Crystal & Symmetry & System & experiment & Theory & Remark & Result \\
\hline
HgSn3Pb2Se6 & Cm & - & - & DFT (r2SCAN) & doubtful & hole effective mass (harmonic mean over directions) 0.340 m0 \\
RuAl2 & Fddd & +1.5% uniaxial strain along [010] & - & DFT (LDA) & doubtful: the gap is so narrow that the bands may be crossed or inverted & computed lowest direct band-gap energy E_dir 1.243 eV \\
Ga2B2AsP3 & Pm & - & - & r2SCAN-L & - & computed bandgap energy 0.69 eV \\
Mg3CdSTe3 & R3m & - & - & PET-MAD-S 1.6 (machine-learned potential) & without LO-TO splitting & highest-frequency Γ mode without LO–TO splitting 301 cm-1 \\
Zr6Cr3Ir2Au & Cmmm & - & - & DFT-PBEsol & - & mean atomic volume 17.1 Å³ per atom \\
YSbS3 & P21/m & - & - & DFT (r2SCAN) & - & cell length a 7.553 Å; cell parameter along the b axis 4.012 Å; c-axis length 7.726 Å; density ρ 4.366 g/cc; average nearest-neighbour interatomic distance 2.607 Å; β (conventional cell) 94.39 degrees \\
ZnNi4Sb & C2/m & - & - & DFT (r2SCAN) & without LO-TO splitting & highest-frequency Γ mode without LO–TO splitting 260 cm-1 \\
In6P4SbAs & Cm & under biaxial strain of +3% in the (010) plane & - & GFN1-xTB (tight binding) & - & elastic strain energy 14.89 meV/atom; average in-plane stress (tensile positive) 2.816 GPa \\
ZnTe & P-3m1 & - & ZnTe (F-43m): band gap 2.26 eV (bulk) & r2SCAN+D3(BJ) & - & computed lowest direct band-gap energy E_dir 1.260 eV \\
MnCo4InGa2 & Pmmm & - & - & SevenNet-l3i5 (machine-learned potential) & doubtful: it relaxed to a cell whose proportions differ from the given one's by over 8%; without LO-TO splitting & highest-frequency Γ mode without LO–TO splitting 279 cm-1 \\
Fe3Zn & P-6m2 & - & - & MVS & - & density of states N(E) averaged over approximately EF ± 0.2 eV 0.830 states/eV per atom; Fermi velocity averaged over the Fermi surface 2.748 10⁵ m/s \\
GeTe2 & P21/c & - & - & vdW-DF3-opt1 & - & density of states N(E) averaged over approximately EF ± 0.4 eV 0.325 states/eV per atom \\